Calculated properties

1. tetragonal tin monoxide, -1.2% [110] uniaxial strain: r2SCAN+D3(BJ) unit-cell parameter a 3.773 Å, lattice parameter c 4.806 Å, volumetric mass density 6.540 g/cm³, average distance from each atom to its closest neighbor 2.211 Å, shortest bond length from O to its first coordination sphere 2.211 Å, distance from oxygen to the furthest atom in its first coordination sphere 2.211 Å [observed: unstrained SnO (tetragonal, P4/nmm): a = 3.77 Å, density = 6.45 g/cm³ (298 K)]
2. AlNi$_2$Hf$_2$As [I$\bar{4}$2d, no. 122], -1% [001] uniaxial strain: HSE06 hybrid DFT calculated minimum direct energy gap 0.748 eV, directional harmonic mean hole mass ⟨1/m$_h$*⟩⁻¹ 0.469 m0, energy relative to the unstrained structure 1.097 meV per atom, uniaxial normal stress (compression negative) -2.124 GPa